rhombohedral Mn₂(CN₂)N (R3̄m), (112̄0)-oriented surface by r²SCAN => work function φ 4.22 eV
Al$_3$PS$_3$ (R$\bar{3}$m) by r2SCAN+rVV10 => density 2.71 g/cm³, formation energy with respect to competing phases 61 meV per atom, cohesion energy 4.48 eV per atom
KO$_6$Pt$_3$ (Cmmm) by r²SCAN => atomic volume 12.2 Å³/atom
Fe$_3$O$_6$V (R$\bar{3}$) by PBE+U => density 5.00 g/cm³
CClNPbS (Pnma) by HSE06 => calculated energy gap 3.98 eV
Ba2Pb2Pa2O11 (Cmmm) by r²SCAN => total magnetic moment per atom 0.00 μB per atom
Ce$_3$N$_3$Ni$_2$Si$_2$ (I4/mmm) by r²SCAN => atomic volume 14.9 Å³/atom
B$_6$Ir$_3$Ti$_8$ (Cmmm) by r²SCAN => formation energy -0.95 eV per atom